Within HSE06, the neutral Sr vacancy (V(Sr)) in Sr2CaAu4Ga3 [P-4m2] (30-atom cell, chemical potentials of the pure elements) (remark: doubtful: it includes the strain energy of another functional's geometry) is found to have a defect formation enthalpy ΔHf of 2.62 eV. The neutral In vacancy (V(In)) (4-fold site) in LaPdAg2In4 [R-3m] (32-atom cell, chemical potentials of the pure elements) was studied in MACE-MPA-0 (machine-learned potential), where its defect formation enthalpy ΔHf equals 0.71 eV. A neutral Hf vacancy (site 3 of 3) in Hf5MoN6 [P-6m2] (48-atom cell, from the pure elements) was studied in PBEsol, where its defect formation enthalpy ΔHf equals 2.25 eV. Neutral C on the Si site (C(Si)) (next to 1 C) in Si3CGe2 [C2221] (24-atom cell, chemical potentials of the pure elements) was studied in LDA (remark: doubtful: it includes the strain energy of another functional's geometry), where its defect formation enthalpy ΔHf equals 2.92 eV. The neutral Mg vacancy (V(Mg)) in MgPt6Bi [P4/mmm] (32-atom cell, chemical potentials of the pure elements) was studied in PBEsol, where its defect formation enthalpy ΔHf equals 3.36 eV. Within r²SCAN, a neutral In vacancy (next to 1 Hg and 5 Te) in In4HgTe3 [P2/c] (32-atom cell, from the pure elements) is found to have a defect formation enthalpy ΔHf of 0.55 eV. Within vdW-DF-C09, the neutral Ga vacancy (V(Ga)) in BaSrPd2Ga2 [P-3m1] (24-atom cell, chemical potentials of the pure elements) (remark: doubtful: it includes the strain energy of another functional's geometry) is found to have a defect formation enthalpy ΔHf of 1.41 eV. The neutral Au vacancy (V(Au)) (8-fold site) in Sr2Au3Ga4Bi [P-4m2] (30-atom cell, chemical potentials of the pure elements) was studied in r²SCAN, where its defect formation enthalpy ΔHf equals 0.49 eV. Neutral In on the vanadium site (In(V)) in V2Ru3In [P4/mmm] (24-atom cell, chemical potentials of the pure elements) was studied in MACE-MPA-0 (machine-learned potential), where its defect formation enthalpy ΔHf equals 1.23 eV. Within r²SCAN, a neutral S vacancy (site 3 of 4) in Bi5S7 [C2/m] (36-atom cell, S-rich) is found to have a defect formation enthalpy ΔHf of 1.08 eV. A neutral Mn-on-Ti antisite in Ba3Ti2MnO9 [P-3m1] (45-atom cell, from the pure elements) was studied in vdW-DF2 (remark: doubtful: it includes the strain energy of another functional's geometry), where its defect formation enthalpy ΔHf equals 4.78 eV. Within MACE-MPA-0 (machine-learned potential), the neutral Ni vacancy (V(Ni)) (next to 4 Ni and 8 Pt) in NiPt [C2/m] (32-atom host supercell, Ni-rich regime) is found to have a defect formation enthalpy ΔHf of 1.18 eV. The neutral In vacancy (V(In)) (site 1 of 2) in ordered In0.75Ga0.25Sb [P-4m2] (32-atom cell, chemical potentials of the pure elements) was studied in PET-MAD-S 1.6 (machine-learned potential), where its defect formation enthalpy ΔHf equals 2.55 eV. Within r2SCAN-L, a neutral Ta-on-V antisite in Ta2V3Mo [R-3m] (24-atom cell, from the pure elements) (remark: doubtful: it includes the strain energy of another functional's geometry) is found to have a defect formation enthalpy ΔHf of 0.63 eV. Within r²SCAN, the neutral Ag vacancy (V(Ag)) (next to 2 Ag, 5 Al and 5 Zn) in Ag3Zn4Al4 [P-1] (33-atom cell, chemical potentials of the pure elements) is found to have a defect formation enthalpy ΔHf of 0.55 eV. Neutral Sc on the Y site (Sc(Y)) (site 2 of 2) in Y2Sc4O9 [Cm] (30-atom cell, chemical potentials of the pure elements) was studied in HSE06, where its defect formation enthalpy ΔHf equals 0.07 eV. Neutral Zn on the Mg site (Zn(Mg)) in MgAu2ZnAl [P3m1] (30-atom cell, chemical potentials of the pure elements) was studied in r²SCAN, where its defect formation enthalpy ΔHf equals 0.70 eV. Within r2SCAN+D3(BJ), the neutral O vacancy (V(O)) in NbOBrI2 [C2] (30-atom cell, chemical potentials of the pure elements) is found to have a defect formation enthalpy ΔHf of 4.94 eV. Neutral N on the Ga site (N(Ga)) (site 1 of 3) in Ga3SiCN3 [Pm] (32-atom cell, chemical potentials of the pure elements) was studied in PET-OMat-S+D3(BJ) (machine-learned potential), where its defect formation enthalpy ΔHf equals 6.04 eV. Neutral Cl on the Cu site (Cl(Cu)) (4-fold site) in RbCuCl3 (rubidium copper trichloride) [I4/mmm] (30-atom cell, chemical potentials of the pure elements) was studied in optPBE-vdW (remark: doubtful: it includes the strain energy of another functional's geometry), where its defect formation enthalpy ΔHf equals 2.20 eV. Within r²SCAN, a neutral Pd vacancy in RhPd2In4 [I4/mmm] (28-atom cell, from the pure elements) is found to have a defect formation enthalpy ΔHf of 0.88 eV. Within revTPSS, the neutral C vacancy (V(C)) (next to 3 Mo and 3 W) in ordered W0.75Mo0.25C [P-6m2] (32-atom cell, chemical potentials of the pure elements) (remark: doubtful: it includes the strain energy of another functional's geometry) is found to have a defect formation enthalpy ΔHf of 2.85 eV. Within PBEsol, neutral Li in an interstitial position (Li(i)) in ScIn2CrS6 [R3] (40-atom cell, chemical potentials of the pure elements) is found to have a defect formation enthalpy ΔHf of -1.24 eV. The neutral Ti vacancy (V(Ti)) in ordered Zr0.5Ti0.5N [P-3m1] (32-atom cell, chemical potentials of the pure elements) was studied in PBEsol, where its defect formation enthalpy ΔHf equals 4.93 eV. A neutral Pd vacancy in FeCoPd2 [I4/mmm] (32-atom cell, from the pure elements) was studied in MACE-MPA-0 (machine-learned potential), where its defect formation enthalpy ΔHf equals 1.88 eV. The neutral Hf vacancy (V(Hf)) (site 2 of 2) in Hf3Rh2NiInAl2 [Cm] (27-atom cell, chemical potentials of the pure elements) was studied in r2SCAN+SOC (remark: doubtful: it includes the strain energy of another functional's geometry), where its defect formation enthalpy ΔHf equals 3.49 eV. Within LDA, neutral Si on the Ge site (Si(Ge)) (site 3 of 3) in ordered Ge0.75Si0.25 [Pmc21] (32-atom host supercell, Ge-rich regime) (remark: doubtful: it includes the strain energy of another functional's geometry) is found to have a defect formation enthalpy ΔHf of -0.07 eV. Within SevenNet-l3i5 (machine-learned potential), the neutral Sc vacancy (V(Sc)) (site 4 of 4) in Sc4In2AlN7 [Cm] (42-atom cell, chemical potentials of the pure elements) is found to have a defect formation enthalpy ΔHf of 6.17 eV. Within SevenNet-0 (machine-learned potential), a neutral F vacancy in CaAlF6 [Fm-3m] (32-atom cell, from the pure elements) is found to have a defect formation enthalpy ΔHf of 0.08 eV. The neutral Ge vacancy (V(Ge)) (site 2 of 3) in ordered Sn0.125Ge0.875 [R3] (32-atom host supercell, Ge-rich regime) was studied in PBEsol, where its defect formation enthalpy ΔHf equals 0.90 eV. Neutral Cd on the Te site (Cd(Te)) in Cd2HgSTe2 [I-4m2] (30-atom cell, chemical potentials of the pure elements) was studied in TM (remark: doubtful: it includes the strain energy of another functional's geometry), where its defect formation enthalpy ΔHf equals 2.10 eV. Neutral F in an interstitial position (F(i)) in Hf4TaSe10 [P-3m1] (45-atom cell, chemical potentials of the pure elements) was studied in HSE06+D3(BJ) (remark: doubtful: it includes the strain energy of another functional's geometry), where its defect formation enthalpy ΔHf equals -1.38 eV.